DFT results

[r2SCAN meta-GGA] AlPdCoSc (F-43m), neutral cobalt on the aluminum site, 32-atom cell: mean outward displacement of first-shell atoms from the defect site = 0.010 angstrom, maximum change in position of a host atom = 0.033 angstrom
[r2SCAN+D3(BJ)] ordered InTe₀.₅Se₀.₅ (P3m1), neutral missing indium atom (site 3 of 4), 32-atom cell: mean outward displacement of first-shell atoms from the defect site = -0.592 angstrom, maximum change in position of a host atom = 1.095 angstrom
[r2SCAN meta-GGA] Ga2B4As3Sb3 (P3m1), neutral Ga vacancy (next to 4 As), 36-atom cell: mean outward displacement of first-shell atoms from the defect site = -0.285 angstrom, maximum change in position of a host atom = 0.306 angstrom
[r2SCAN meta-GGA] Ni₂Y₂O₇ (Fd-3m), neutral missing oxygen atom (next to 4 Y), 44-atom cell: mean outward displacement of first-shell atoms from the defect site = 0.026 angstrom, maximum change in position of a host atom = 0.074 angstrom
[r2SCAN meta-GGA] BiAgCaSr (F-43m), neutral bismuth on the strontium site, 32-atom cell: mean outward displacement of first-shell atoms from the defect site = -0.094 angstrom, maximum change in position of a host atom = 0.211 angstrom
[r2SCAN meta-GGA] MgRh4NiIn2 (P4/mmm), neutral Ni vacancy, 32-atom cell: mean outward displacement of first-shell atoms from the defect site = 0.053 angstrom, maximum change in position of a host atom = 0.055 angstrom
[r2SCAN meta-GGA] Al₂Ta₂Ti₃C₃ (R-3m), neutral missing titanium atom (3-fold site), 40-atom cell: mean outward displacement of first-shell atoms from the defect site = 0.061 angstrom, maximum change in position of a host atom = 0.061 angstrom
[r2SCAN meta-GGA] Sn₄Ag₃AuBa₂ (P-4m2), neutral missing barium atom, 30-atom cell: mean outward displacement of first-shell atoms from the defect site = -0.014 angstrom, maximum change in position of a host atom = 0.134 angstrom
[r2SCAN meta-GGA] CuAgBa₂ (R3m), neutral missing barium atom (site 1 of 2), 28-atom cell: mean outward displacement of first-shell atoms from the defect site = 0.016 angstrom, maximum change in position of a host atom = 0.074 angstrom
[r2SCAN meta-GGA] InMg₇ (C2/m), neutral missing magnesium atom (next to 2 In and 10 Mg), 32-atom cell: mean outward displacement of first-shell atoms from the defect site = -0.028 angstrom, maximum change in position of a host atom = 0.098 angstrom
[r2SCAN meta-GGA] SnZnCoO₄ (Imma), neutral tin on the cobalt site, 28-atom cell: mean outward displacement of first-shell atoms from the defect site = -0.031 angstrom, maximum change in position of a host atom = 0.108 angstrom
[r2SCAN meta-GGA] CrRb₂F₅ (P4/mmm), neutral missing fluorine atom (5-fold site), 32-atom cell: mean outward displacement of first-shell atoms from the defect site = -0.009 angstrom, maximum change in position of a host atom = 0.180 angstrom
[r2SCAN meta-GGA] Al₄In₂PSb₅ (P1), neutral missing indium atom (next to 1 P and 3 Sb), 24-atom cell: mean outward displacement of first-shell atoms from the defect site = -0.259 angstrom, maximum change in position of a host atom = 0.517 angstrom
[r2SCAN meta-GGA] Ga₈Co₄Y (I4/mmm), neutral missing gallium atom (14-fold site), 26-atom cell: mean outward displacement of first-shell atoms from the defect site = -0.023 angstrom, maximum change in position of a host atom = 0.526 angstrom
[r2SCAN meta-GGA] VNi5In (P4/mmm), neutral In-on-V antisite, 28-atom cell: mean outward displacement of first-shell atoms from the defect site = 0.086 angstrom, maximum change in position of a host atom = 0.096 angstrom
[r2SCAN+rVV10] PtZrSe₂Te₂ (P3m1), neutral zirconium on the platinum site (next to 3 Se and 3 Te), 36-atom cell: mean outward displacement of first-shell atoms from the defect site = 0.163 angstrom, maximum change in position of a host atom = 0.262 angstrom
[DFT (PBEsol)] Sn₃Ge₃Si (P1), neutral germanium on the tin site (site 1 of 6), 42-atom cell: mean outward displacement of first-shell atoms from the defect site = -0.134 angstrom, maximum change in position of a host atom = 0.136 angstrom
[r2SCAN meta-GGA] ZnAuRbS₂ (Cmme), neutral zinc on the gold site, 30-atom cell: mean outward displacement of first-shell atoms from the defect site = 0.146 angstrom, maximum change in position of a host atom = 0.259 angstrom
[r2SCAN meta-GGA] BiInSc₄O (P2₁/m), neutral missing oxygen atom, 28-atom cell: mean outward displacement of first-shell atoms from the defect site = -0.003 angstrom, maximum change in position of a host atom = 0.082 angstrom
[r2SCAN meta-GGA] Ag₅Y₄Mg (P4/mmm), neutral missing silver atom (site 3 of 3), 40-atom cell: mean outward displacement of first-shell atoms from the defect site = -0.043 angstrom, maximum change in position of a host atom = 0.119 angstrom
[r2SCAN+D3(BJ)] HfSn3S8 (Pm), neutral S vacancy (site 4 of 8), 24-atom cell: mean outward displacement of first-shell atoms from the defect site = 0.020 angstrom, maximum change in position of a host atom = 0.624 angstrom
[DFT (PBEsol)] Ta2NbCr5N4 (P4mm), neutral N vacancy (next to 1 Cr, 4 Nb and 1 Ta), 48-atom cell (remark: doubtful): mean outward displacement of first-shell atoms from the defect site = -0.020 angstrom, maximum change in position of a host atom = 0.068 angstrom
[r2SCAN meta-GGA] ordered Ge₂.₅Si₁.₅C₃ (P1), neutral silicon on the carbon site (site 4 of 6), 28-atom cell: mean outward displacement of first-shell atoms from the defect site = 0.256 angstrom, maximum change in position of a host atom = 0.416 angstrom
[r2SCAN meta-GGA] La2Pd3AuP4 (P-4m2), neutral P-on-Au antisite, 40-atom cell: mean outward displacement of first-shell atoms from the defect site = 0.134 angstrom, maximum change in position of a host atom = 0.357 angstrom